Compound; Space group; System; Theory; Remark; Result
ScSBr; C2/m; -; BEEF-vdW; -; average volume per atom 30.9 A^3/atom
monoclinic wolframite-type copper tungstate; -; -; r2SCAN; not the ground state; lowest zone-centre optic mode frequency (negative when imaginary) 98.37 cm⁻¹
RuPbTeO6; P312, No. 149; (0001) biaxial strain, ε_∥ = +2%, ε_⊥ = 0; HSE06; -; "mean distance to the closest neighbouring atom 2.030 Å; shortest center-to-vertex distance in the Te coordination polyhedron 1.949 Å; longest Te bond length in the first coordination shell 1.949 Å"
GeBi2SeTe3; R3m, No. 160; (11-20)-plane biaxial strain: +1.2%; r2SCAN+rVV10; without LO-TO splitting; highest-frequency Γ mode without LO–TO splitting 182 cm⁻¹